First-principles data

formula & system & functional & remark & vertical charge transition level above the VBM of amorphous ZrO$_2$ (charge +1 → 0) [eV] & energy gained by relaxing the defect in charge state 0 from the geometry of charge state +1 [eV] & vertical charge transition level above the VBM of amorphous ZrO$_2$ (charge 0 → +1) [eV] & energy gained by relaxing the defect in charge state +1 from the geometry of charge state 0 [eV] & mass-weighted displacement ΔQ between charge states +1 and 0 [amu^½ Å] \\
\hline
an O vacancy near the interface of amorphous ZrO2 on amorphous Al2O3 & 5.2 Å into the amorphous Al2O3 from interface 1, at a site bonded to 3 Al & HSE06 & one site in one model; a metastable level; this method missed its lab check; includes rebonding & 4.15 & 1.78 & 0.54 & 1.83 & 12.0 \\